Computed values

r²SCAN predicts that an extra In atom in amorphous HfO2 (charge +1, mean over cells' lowest sites) (remark: this method missed its lab check; a learned potential made the glass) has a distance between In and the closest atom of 2.17 Å.
GGA-PBEsol predicts that In solute substituting for W at the 71° mixed dislocation with Burgers vector 1/2⟨111⟩ in cubic W in Im-3m (1/2⟨111⟩(110) slip system, dislocation line along ⟨111⟩, one defect every 8.2 Å along the dislocation) has a nearest-neighbor distance of In at the dislocation core of 2.76 Å, a Löwdin charge on In at the dislocation core of -0.77 e, a separation between the most favourable binding site and the centre of the dislocation core of 2.3 Å and an excess Voronoi cell volume at its preferred segregation site in the solute-free core of 13.0 %.